{"formula": "Y3RuPt2In2Sn", "sg": "Amm2", "xc": "r2SCAN", "(Vxx − Vyy)/Vzz at the Ru site": 0.05, "Vzz at the Pt nucleus [×10²¹ V/m²]": 41.3, "(Vxx − Vyy)/Vzz at the Pt site": 0.09}
{"formula": "La4AuBr5", "sg": "C2/m", "xc": "r2SCAN+rVV10", "Vzz at the Au nucleus [×10²¹ V/m²]": -36.1, "(Vxx − Vyy)/Vzz at the Au site": 0.76, "unsigned quadrupole coupling constant (QCC) of Au [MHz]": 477, "highest NQR transition frequency for Au [MHz]": 261}